When the perfect dislocation of 60° character in CdTe (No. 216) (b = 1/2⟨110⟩, line direction ⟨110⟩, slip plane (111), lowest-energy core found, periodic dislocation dipole, core separation 22 Å) is calculated with DFT-r2SCAN (remark: not checked against measurements), the d_min(Cd-Te) at the Te core is 2.74 Å, the longest Cd–Te bond length in the Te dislocation core is 3.04 Å and the d(Te-Te) at the Te core is 2.82 Å.